Simulation summary

RPBE predicts that −2%-strained Pt/Ru(0001) at 285 °C has a d-band center of -2.65 eV, an energy change of the most favourable swap with the second atomic layer of 1.01 eV and a CO adsorption energy E_ads of -0.662 eV.